1. HCOOH* → CHOH* + O* step on the (211) facet of Ir precovered with 1.6 hfac per nm², 1.82 nm² cell, hfac: hexafluoroacetylacetonate: r²SCAN+rVV10//rev-vdW-DF2 (remark: the same calculation in rev-vdW-DF2 missed its lab check on clean surfaces' barriers; any barrier to entering the layer is left out) ETS relative to the gas-phase reactant -0.70 eV